## oxygen on a monolayer of Mo on Pd(111)
the mean of r²SCAN and BEEF-vdW results
O adsorption energy at 1/4 ML: -4.08 eV
O adsorption energy from 1/4 to 1/2 ML: -4.08 eV
energy of swapping the top two layers under oxygen: 0.92 eV/atom

## Si(001)/SiO₂ interface model A at -3.1% strain with C migrating along NH-Si(IV)-NH around site 4 (NH substituted for both O atoms, Si-O-Si angles 126° and 162°)
HSE06 (VASP, on relaxed structures, arrangements: 3, test path: True) results
migration barrier: 2.97 eV

## oxygen on a monolayer of W on Os(0001)
RPA (VASP, free layers: 2, k points: 12, layers: 4) results
O adsorption energy at 1/4 ML: -4.21 eV

## C hopping along O-Hf(for Si⁴⁺)-NH(for O) at a Si(110)/SiO2 interface, model A (around 11: Si-O-Si 131° and 134°)
DFT-HSE06 results
energy change in the hop: -2.03 eV

## Cu Σ13(320) GB with a vacancy at the small-volume site and substitutional O at the large-volume site
r²SCAN (CP2K, on a learned potential's structure, mesh ang: 42, transmission mesh ang: 220) results
specific resistance: 0.704 fΩ m²

## P for Si in the film (site 6, with 9 Ti as neighbours) at a contact of amorphous Ti0.62(Si,Ge)0.38 on Si0.5Ge0.5, sample 1
HSE06 + spin-orbit coupling results
segregation energy from the bulk: -1.48 eV
shift of the electron barrier: -0.013 eV

## a Σ11(332) grain boundary in Rh, second form, with S in hole 1, in a 4-fold cell
PET-MAD (a learned potential) results
segregation energy per defect: -2.46 eV
excess volume: 0.311 Å

## the insertion of Si(OH)(NH2) into H3Si-PH2
CCSD(T) at the basis limit results
binding energy of the complex: 7.36 kJ/mol
insertion barrier: 85.57 kJ/mol
reaction energy: -118.50 kJ/mol